First-principles data

- a-InGaZnO4 (low density, 5.24 g/cc), O atom (bonded to 1 In, 1 Ga and 1 Zn; 3.37 Å from the defect) at an O vacancy (charge +2; the missing O was bonded to 2 Ga and 1 Zn; nearest metals Zn at 1.7 Å, Ga at 2.6 Å, Ga at 2.8 Å, Ga at 3.6 Å and Ga at 3.7 Å): LAK on r2SCAN geometries (remark: such values missed their lab check; a learned potential made the glass; includes a lasting rearrangement of the glass) ¹⁷O quadrupole coupling C_Q (eQV_zz/h) 4.66 MHz